Crystal & Space group & Case & Method & Remark & Result & experiment \\
\hline
Ti$_{4}$CdSiC$_{2}$ & P$\bar{6}$m2, no. 187 & on the lattice of Ti4InSiC2 & DFT-r2SCAN & - & electronic DOS in a window of about ±0.2 eV centered on the Fermi energy 0.399 states/eV per atom; Voigt–Reuss–Hill shear modulus 97.62 GPa; isotropic Young's modulus in the Voigt–Reuss–Hill (VRH) scheme 238.9 GPa; C$_{11}$ 291.9 GPa; C$_{12}$ 74.60 GPa; C$_{13}$ 70.86 GPa & - \\
Zr$_{4}$RuRh & P4/mmm, no. 123 & - & DFT-PBEsol & - & electronic DOS in a window of about ±0.2 eV centered on the Fermi energy 0.792 states/eV per atom & - \\
Hf$_{2}$RuPt$_{3}$Si$_{4}$ & P$\bar{4}$m2, no. 115 & at 15 GPa & SG4 & - & electronic DOS in a window of about ±0.2 eV centered on the Fermi energy 0.318 states/eV per atom & - \\
cubic CaVO$_{3}$ & - & - & DFT-HSE06 & - & electronic DOS in a window of about ±0.2 eV centered on the Fermi energy 0.193 states/eV per atom; spin polarization near the Fermi level 100 %; maximum spin magnetic moment on a single atom 0.885 Bohr magnetons & - \\
CaMnAlIn$_{2}$ & P4/mmm, no. 123 & - & optB86b-vdW+U & not the ground state; doubtful & electronic DOS in a window of about ±0.2 eV centered on the Fermi energy 0.392 states/eV per atom & - \\
LaRhSi$_{2}$ & Cmcm, no. 63 & +2% uniaxial strain along [010], other dimensions held & DFT-PBEsol & - & electronic DOS in a window of about ±0.2 eV centered on the Fermi energy 0.547 states/eV per atom; E$_{strained}$ − E$_{unstrained}$ 5.020 meV atom⁻¹; applied uniaxial stress (σ > 0 for tension) 4.114 GPa & - \\
CuIn$_{2}$Bi & R3m, no. 160 & at 3 GPa & DFT-HSE06 & - & electronic DOS in a window of about ±0.2 eV centered on the Fermi energy 0.355 states/eV per atom; mean carrier speed at the Fermi energy 10.82 10⁵ m/s & - \\
YbAs & Fm$\bar{3}$m, no. 225 & - & HISS & - & electronic DOS in a window of about ±0.2 eV centered on the Fermi energy 0.936 states/eV per atom; mean carrier speed at the Fermi energy 5.174 10⁵ m/s & - \\
D022 VPt$_{3}$ & I4/mmm, no. 139 & - & DFT-PBEsol & - & electronic DOS in a window of about ±0.2 eV centered on the Fermi energy 0.933 states/eV per atom; mean carrier speed at the Fermi energy 3.084 10⁵ m/s; spin polarization near the Fermi level 26.80 %; maximum spin magnetic moment on a single atom 0.506 Bohr magnetons & VPt3 (phase not stated): ordered moment = 1 μB (for V, 1.7 K, atomically ordered) \\
Zn$_{2}$GeVAs$_{4}$ & I$\bar{4}$2m, no. 121 & - & mBEEF & not the ground state & electronic DOS in a window of about ±0.2 eV centered on the Fermi energy 0.144 states/eV per atom; spin polarization near the Fermi level 73.30 %; maximum spin magnetic moment on a single atom 1.521 Bohr magnetons & - \\
Co$_{2}$PdNi$_{6}$ & C2/m, no. 12 & - & r2SCAN+rVV10 & - & electronic DOS in a window of about ±0.2 eV centered on the Fermi energy 1.010 states/eV per atom; spin polarization near the Fermi level -74.64 %; maximum spin magnetic moment on a single atom 2.027 Bohr magnetons & - \\
NiB$_{4}$ & R$\bar{3}$m, no. 166 & -0.8% biaxial strain in the (0001) plane & DFT-PBEsol & - & electronic DOS in a window of about ±0.2 eV centered on the Fermi energy 0.171 states/eV per atom; E$_{strained}$ − E$_{unstrained}$ 1.327 meV atom⁻¹; average in-plane stress (σ$_{xx}$ + σ$_{yy}$)/2 (tensile > 0) -3.336 GPa & - \\
CoCu$_{2}$Ti$_{4}$ & R$\bar{3}$m, no. 166 & on the lattice of CoCu2Al4 & HISS & - & electronic DOS in a window of about ±0.2 eV centered on the Fermi energy 0.513 states/eV per atom & - \\
InB$_{4}$NP$_{4}$ & R3m, no. 160 & on the lattice of GaB4NP4 & SCAN+rVV10 & - & electronic DOS in a window of about ±0.2 eV centered on the Fermi energy 0.220 states/eV per atom & - \\
In3BN2P2 & P3m1 & at 3 GPa & AM05 & - & electronic DOS in a window of about ±0.2 eV centered on the Fermi energy 0.101 states/eV per atom & - \\
ordered Sn$_{0.5}$Ge$_{0.5}$ & C2/m, no. 12 & -3.6% biaxial strain in the (010) plane & revTPSS & - & electronic DOS in a window of about ±0.2 eV centered on the Fermi energy 0.381 states/eV per atom; E$_{strained}$ − E$_{unstrained}$ 32.52 meV atom⁻¹; average in-plane stress (σ$_{xx}$ + σ$_{yy}$)/2 (tensile > 0) -7.303 GPa & - \\
LuMnRuGe$_{2}$ & I$\bar{4}$m2, no. 119 & - & DFT-r2SCAN & - & electronic DOS in a window of about ±0.2 eV centered on the Fermi energy 0.323 states/eV per atom; spin polarization near the Fermi level 12.23 %; maximum spin magnetic moment on a single atom 3.195 Bohr magnetons & - \\
LaFeSi & P4/nmm & +1.5% biaxial strain in the (100) plane & DFT-r2SCAN & - & electronic DOS in a window of about ±0.2 eV centered on the Fermi energy 0.922 states/eV per atom; E$_{strained}$ − E$_{unstrained}$ 3.306 meV atom⁻¹; average in-plane stress (σ$_{xx}$ + σ$_{yy}$)/2 (tensile > 0) 1.626 GPa & - \\
TiNi2Si6 & P-3m1 & -3% biaxial strain in the (0001) plane & DFT-PBEsol & - & electronic DOS in a window of about ±0.2 eV centered on the Fermi energy 0.388 states/eV per atom; E$_{strained}$ − E$_{unstrained}$ 26.99 meV atom⁻¹; average in-plane stress (σ$_{xx}$ + σ$_{yy}$)/2 (tensile > 0) -10.47 GPa & - \\
Co$_{2}$Pb$_{3}$ & P$\bar{3}$m1, no. 164 & - & GAM & doubtful: it relaxed to a cell whose proportions differ from the given one's by over 8% & electronic DOS in a window of about ±0.2 eV centered on the Fermi energy 1.443 states/eV per atom; spin polarization near the Fermi level -62.95 %; maximum spin magnetic moment on a single atom 1.478 Bohr magnetons & - \\
La$_{2}$TaPt$_{4}$Si$_{3}$ & P$\bar{4}$m2, no. 115 & on the lattice of Ca2TaPt4Si3 & DFT-HSE06 & - & electronic DOS in a window of about ±0.2 eV centered on the Fermi energy 0.512 states/eV per atom & - \\
ScTaC$_{2}$ & Pmmn, no. 59 & -3% uniaxial strain along [100], other dimensions held & DFT-PBEsol & - & electronic DOS in a window of about ±0.2 eV centered on the Fermi energy 0.150 states/eV per atom; E$_{strained}$ − E$_{unstrained}$ 17.14 meV atom⁻¹; applied uniaxial stress (σ > 0 for tension) -16.19 GPa & - \\
Cd$_{2}$PtSn & Cmc2$_{1}$, no. 36 & +0.5% uniaxial strain along [001] & DFT-r2SCAN & - & electronic DOS in a window of about ±0.2 eV centered on the Fermi energy 0.330 states/eV per atom; E$_{strained}$ − E$_{unstrained}$ 0.077 meV atom⁻¹; applied uniaxial stress (σ > 0 for tension) 0.355 GPa & - \\
Si$_{2}$C$_{3}$ & R3m, no. 160 & at 2 GPa & rev-vdW-DF2 & - & electronic DOS in a window of about ±0.2 eV centered on the Fermi energy 0.140 states/eV per atom & - \\
AgSnBi$_{2}$Te$_{4}$ & P2/m, no. 10 & at 2 GPa & WC & - & electronic DOS in a window of about ±0.2 eV centered on the Fermi energy 0.582 states/eV per atom & - \\
Ta$_{2}$NbRu$_{3}$ & P4/mmm, no. 123 & at 20 GPa & DFT (LDA) & - & electronic DOS in a window of about ±0.2 eV centered on the Fermi energy 0.779 states/eV per atom & - \\
Ti$_{2}$GaN & P6$_{3}$/mmc, no. 194 & +0.75% uniaxial strain along [0001] & TASK & - & electronic DOS in a window of about ±0.2 eV centered on the Fermi energy 0.371 states/eV per atom & - \\
Mn$_{2}$Fe$_{3}$Co$_{2}$Pt & C2/m, no. 12 & - & vdW-DF2 & - & electronic DOS in a window of about ±0.2 eV centered on the Fermi energy 0.830 states/eV per atom; spin polarization near the Fermi level 5.85 %; maximum spin magnetic moment on a single atom 2.899 Bohr magnetons & - \\
Mg2Zr2Pt3 & R-3m & - & DFT-r2SCAN & - & electronic DOS in a window of about ±0.2 eV centered on the Fermi energy 0.455 states/eV per atom & - \\
Cu3Au-type Pt$_{3}$Sn & - & +1% uniaxial strain along [111] & DFT-r2SCAN & - & electronic DOS in a window of about ±0.2 eV centered on the Fermi energy 0.287 states/eV per atom; mean carrier speed at the Fermi energy 3.166 10⁵ m/s; E$_{strained}$ − E$_{unstrained}$ 0.951 meV atom⁻¹; applied uniaxial stress (σ > 0 for tension) 1.915 GPa & - \\
In2B2NAs3 & Amm2 & at 3 GPa & MVS & doubtful & electronic DOS in a window of about ±0.2 eV centered on the Fermi energy 0.368 states/eV per atom & - \\
Cd$_{2}$OSe & P4/nmm, no. 129 & on the lattice of Ca2OSe & DFT (LDA) & - & electronic DOS in a window of about ±0.2 eV centered on the Fermi energy 0.180 states/eV per atom & - \\